Calculated properties

Zn2GaO3(NO3) (space group P-1) by r2SCAN+rVV10 => volume 12 Å³/atom
LiMnPO4 (space group Pnma) by r2SCAN+U => energy of formation -2.5 eV/atom
BeMn3O4 (space group Pmn21) by r2SCAN+U => density 4.36 g/cm³, energy above competing phases 44 meV/atom
SrTi3Au5 (space group Imma) by r²SCAN => volume 21 Å³/atom
Cu3ZrO4 (space group C2/m) by r²SCAN => calculated band gap 0.6 eV
MoCo (space group P2_1/m) by PBEsol (remark: the magnetic order is undecided) => largest atomic moment 1.39 μB, magnetisation 0.00 T, size of the spin polarisation at Fermi level 0.00 %, lead of parallel spins over the best other order -2 meV per magnetic atom
NaAgPdSe2 (space group Cmc2_1) by r2SCAN+rVV10 => net moment 0.0 μB/atom
CdGa6GeAs8(103) (space group P-42m) by r²SCAN => surface energy 0.8 J/m2
Fe2Al9(102) (space group P2_1/c) by r²SCAN => work function 4.3 eV
Ge5Se4S (space group Cm) by r2SCAN+rVV10 => net moment 0.0 μB/atom
Sc3VO6 (space group R-3) by HSE06 => calculated least direct gap 2.96 eV, density 4.09 g/cm³, energy above competing phases -1 meV/atom
VO2 (space group Pmma) by r2SCAN+U => gain of a spin spiral over the lowest collinear order 0.0 meV per magnetic atom, twist of the spin spiral 0 ° per nm, angle from collinear of the spiral's nearest spins that turn 0.00 °, share of a twist's cost that competing couplings take away 10 %